First-principles data

Crystal & Symmetry & System & Functional & Remark & Result \\
\hline
Ni2SnSb & P-6m2 & +1.2% biaxial strain in the (0001) plane & r²SCAN & - & density of electronic states g(E) within roughly 0.2 eV on either side of the Fermi level 0.478 states/eV per atom; mean Fermi speed 6.809 10⁵ m/s; direction-averaged ω_p 6.378 eV; bare in-plane plasma frequency ω_p,ab 7.057 eV; c-axis Drude plasma frequency 4.734 eV; orientation-averaged ρλ product 9.735 10⁻¹⁶ Ω m² \\
Ba2ZrSnO6 & Fm-3m & at 2 GPa & MS-B86bl & - & mean atomic volume 15 Å³/atom \\
GaAlIn3BAs6 & Cm & - & r²SCAN+D3(BJ) & doubtful: the gap is so narrow that the bands may be inverted & electron effective mass 0.07 mₑ \\
HfSnSe2Te2 & P-3m1 & -3.6% uniaxial strain along [0001] & HSE12s & - & density of electronic states g(E) within roughly 0.2 eV on either side of the Fermi level 0.112 states/eV per atom \\
WRu2Ni & P4/mmm & +1% uniaxial deformation along [001] & r²SCAN & - & cell parameter a 3.806 Å; lattice constant c 3.680 Å; ρ 13.85 g/cm^3; mean NN distance 2.647 Å; shortest Ru nearest-neighbour distance 2.647 Å; maximum first-shell bond length around ruthenium 2.691 Å \\
Pb4SSe2Te & P2/m & under biaxial strain of -1.6% in the (001) plane & HSE06 & - & calculated E_gap 0.4 eV \\
Li2Ga2Se3Te & C2 & - & LDA & - & formation enthalpy -0.8 eV/atom \\
Ti3AlB4 & Pmmm & - & PET-OMAD-S (machine-learned potential) & - & mean atomic volume 10 Å³/atom \\
Ga2AlB2P5 & R3m & - & PBEsol & - & calculated E_gap 0.5 eV \\
In6NP4As & R3 & +2% biaxial strain in (0001), no Poisson relaxation & GFN1-xTB (tight binding) & - & lowest zone-center optical phonon frequency (negative if imaginary) 45.67 cm⁻¹ \\
Na2LiRhH6 & P-3m1 & - & r²SCAN & - & cell parameter a 5.184 Å; lattice constant c 4.948 Å; ρ 2.334 g/cm^3; mean NN distance 1.839 Å; average distance d_avg from Na to the 9 nearest atoms 2.535 Å \\
NbOsAs & F-43m & - & PBEsol & - & modulus of rigidity (Hill average) 73.54 GPa; Hill-averaged Young's modulus 197.7 GPa; elastic constant C11 290.7 GPa; elastic constant C12 172.5 GPa; elastic constant C44 85.09 GPa \\
Cs2AuH & R-3m & - & PET-MAD-S 1.6 (machine-learned potential) & - & modulus of rigidity (Hill average) 6.72 GPa; Hill-averaged Young's modulus 16.25 GPa; elastic constant C11 16.84 GPa; elastic constant C12 4.38 GPa; elastic constant C13 6.13 GPa; elastic constant C33 17.16 GPa \\
Ca2PdH4 & I4/mmm & - & PBEsol & - & harmonic mean of the directional hole effective masses 0.878 mₑ; modulus of rigidity (Hill average) 32.07 GPa; Hill-averaged Young's modulus 79.83 GPa; elastic constant C11 105.4 GPa; elastic constant C12 20.86 GPa \\
CuSn2 & I4/mcm & - & HSE06 & - & mean atomic volume 21 Å³/atom \\
BaPtZnGe2 & I-4m2 & - & HSE06 & - & calculated E_gap 0.0 eV \\